RPBE//rev-vdW-DF2 gives the reaction CH3OH* → CH2OH* + H* on Ru(10-11) (remark: not checked against measurements) a ΔEr (each adsorbed species calculated separately) of -0.10 eV.

RPBE//rev-vdW-DF2 gives the surface reaction COH_ads → OH_ads + C_ads over Mo(111) (remark: not checked against measurements) a ΔEr (each adsorbed species calculated separately) of -1.22 eV.